## *RuH2(PF3)3 → *RuH(PF3)3 + *H on RuAl(100) (Al-terminated)
rev-vdW-DF2 results
d(Ru–H) at the transition state for the bond being cleaved: 2.21 angstrom
rigid-slab imaginary frequency at the first-order saddle point, given as a positive number: 330 cm⁻¹
q_Bader(ads) at the TS: -1.72 e
zero-point energy correction to the forward activation energy: -0.04 eV